Calculated properties

Crystal	Symmetry	Method	Remark	Mixing enthalpy with respect to R3̄m CaLi₄P₂ and R3̄m CaLi₄As₂ [meV atom⁻¹]
Ca₂Li₈AsP₃	Pm	CAM-B3LYP	doubtful: it includes the strain energy of another functional's geometry	2.056